First-principles data

According to r²SCAN, Li4InO2 (space group P-3m1) has a crystallographic density Dx of 3.18 g cm⁻³, an energy relative to competing phases of 203 meV atom⁻¹, an energy of cohesion of 3.55 eV/atom and a DOS(EF) of 0.10 per eV per atom.
At the r2SCAN+rVV10 level, MoGe3P5 (space group P-1) shows a V/N of 18.5 A^3/atom.
According to r²SCAN, the (11-20) surface of FeCoAl3 (space group P3m1) has a workfunction of 4.55 eV.
According to r2SCAN+rVV10, NbMn2 (space group I4/mmm) has a crystallographic density Dx of 7.32 g cm⁻³, an energy of cohesion of 4.58 eV/atom and a DOS(EF) of 0.482 per eV per atom.